DFT results

According to DFT-r2SCAN, hexagonal Rb₃Ag₃Bi₂ (space group #187) (on the lattice of K3Ag3Bi2) has an average nearest-neighbor distance ⟨d_NN⟩ of 3.078 Å and an average distance from the Rb site to the atoms in its nearest-neighbour shell of 3.478 Å.
According to DFT-PBEsol, tetragonal Re₃Mn₃In₂C₂ (space group #115) (-4.5% biaxial strain in the (001) plane, other dimensions held) (remark: not the ground state) has an average nearest-neighbor distance ⟨d_NN⟩ of 2.097 Å, a min. Re–1NN distance of 1.927 Å and a longest Re–neighbour distance in the first coordination sphere of 2.082 Å.
At the DFT-PBEsol level, monoclinic CoCu₂Ni (space group #8) (on the lattice of CoPt2Ni) shows an average nearest-neighbor distance ⟨d_NN⟩ of 2.544 Å and an average distance from the Cu site to its 12 nearest neighbors of 2.647 Å.
According to r2SCAN+D3(BJ), monoclinic LuTaS₂Se₂ (space group #6) (on the lattice of InTaS2Se2) has an average nearest-neighbor distance ⟨d_NN⟩ of 2.527 Å and an average distance from the Lu site to its 5 nearest neighbors of 2.695 Å.
At the DFT-PBEsol level, orthorhombic Mg₂ScTa (space group #25) (+2.4% biaxial strain in the (001) plane, other dimensions held) shows an average nearest-neighbor distance ⟨d_NN⟩ of 2.953 Å, a min. Sc–1NN distance of 2.971 Å and a longest Sc–neighbour distance in the first coordination sphere of 3.231 Å.
At the DFT-r2SCAN level, monoclinic SnSi₃C₂Ge₂ (space group #6) (+1.2% shear strain between [001] and [010]) shows an average nearest-neighbor distance ⟨d_NN⟩ of 2.083 Å and a min. Ge–1NN distance of 2.374 Å.
According to DFT-r2SCAN, In2Ga5As7 (space group P1) (+2.4% biaxial strain in the (100) plane, other dimensions held) has an average nearest-neighbor distance ⟨d_NN⟩ of 2.507 Å, a min. As–1NN distance of 2.461 Å and a longest As–neighbour distance in the first coordination sphere of 2.670 Å.
According to DFT-PBE, LiCoF4 (space group P21/c) (+2% uniaxial strain along [010], other dimensions held) has an average nearest-neighbor distance ⟨d_NN⟩ of 1.930 Å, a min. F–1NN distance of 1.838 Å and a longest F–neighbour distance in the first coordination sphere of 2.055 Å.